Computed values

MgMn2O8 (space group P-3m1, no. 164), two-dimensional structure, 1 ML
functional: r²SCAN+rVV10
conduction-band effective mass: 5.17 m_0

ordered ZrS1.75Se0.25 (space group Cm, no. 8), two-dimensional structure, 1 ML
functional: r²SCAN+D3(BJ)
conduction-band effective mass: 0.51 m_0

ScBiSb2Se6 (space group Cm, no. 8), two-dimensional structure, number of layers: 2
functional: SG4
conduction-band effective mass: 0.20 m_0

RbGeH3 (space group P21/m, no. 11)
functional: GAM
conduction-band effective mass: 0.38 m_0

Lu2ZrO5 (space group Cmcm, no. 63)
functional: PBEsol
conduction-band effective mass: 0.48 m_0

Cd2Hg2SiGeSe8 (space group C2, no. 5)
functional: r2SCAN
conduction-band effective mass: 0.15 m_0

MnPd2O6 (space group P-31m, no. 162)
functional: HSE12
conduction-band effective mass: 0.74 m_0

Ba4TeSe3 (space group Im-3m)
functional: WC
conduction-band effective mass: 0.29 m_0